Q: What does r²SCAN + SOC give for Ba₄AgCuO₆ (space group Cmcm, no. 63)?
A: The SOC-induced valence-band spin splitting is 0.00 meV, the linear-in-k valence-band spin-splitting parameter is 0.00 eV Å, the magnitude of the conduction-band spin splitting is 0.00 meV and the conduction-band spin-splitting coefficient α is 0.00 eV Å.

Q: What does r2SCAN meta-GGA give for Sc₂PtAu (space group Fm3̄m, no. 225)?
A: The wavelength of the reflectance dip is 470 nm and the reflectance at the dip minimum is 19 %.

Task: estimate the r2SCAN meta-GGA result for AcZrSbO6 (space group P-31c).
Answer: Sb–O nearest-neighbor distance 1.99 Å, Zr–O nearest-neighbor distance 2.10 Å and Ac–O nearest-neighbor distance 2.56 Å

Task: estimate the r2SCAN meta-GGA result for the 121Sb Mössbauer spectrum of K₃LaSb₂O₆ (space group P3̄m1, no. 164).
Answer: Sb isomer shift δ (vs. InSb) 0.52 mm/s, quadrupole coupling eQV_zz at the Sb site 13.90 mm/s, Vzz(Sb) -31.7 ×10²¹ V/m² and η of the EFG at Sb 0.00

Task: estimate the r²SCAN+U result for NiFe2(PO4)2 (space group P21/c).
Answer: slope of Eg versus pressure -8.0 meV/GPa, calculated volume deformation potential of the band gap aV 0.77 eV, calculated logarithmic volume derivative of the minimum direct bandgap 0.68 eV, d ln μ/d ln V of the magnetic moment μ 0.05 and bulk modulus under hydrostatic loading 96.9 GPa

Task: estimate the r2SCAN meta-GGA result for TaNb2Mo (space group F-43m) (remark: metallic, and in good metals electrons carry most of the heat).
Answer: B/G 5.41, vl 4.80 km s⁻¹, transverse speed of sound 1.85 km s⁻¹, average elastic wave velocity vm 2.10 km s⁻¹, T_Debye 242 K and minimum lattice contribution to the thermal conductivity 0.71 W/mK

Q: What does r2SCAN meta-GGA give for CePa₃O₈ (space group R3̄m, no. 166)?
A: The saturation magnetic polarisation Js is 0.21 T and the spin polarization P at the Fermi energy is 98 %.

Task: estimate the r²SCAN + SOC result for Na₅AgP₂ (space group P6₃/mmc, no. 194).
Answer: SOC-induced valence-band spin splitting 0.00 meV, linear-in-k valence-band spin-splitting parameter 0.00 eV Å, magnitude of the conduction-band spin splitting 0.00 meV and conduction-band spin-splitting coefficient α 0.00 eV Å